With r²SCAN, we obtain for B2 NiGa (space group #221) a magnetic moment per atom of 0.0 μ_B/atom.
With r2SCAN0, we obtain for Ca16Zr15MoO48 (space group P-1) (remark: the magnetic order is undecided) a magnetic moment per atom of 0.0 μ_B/atom.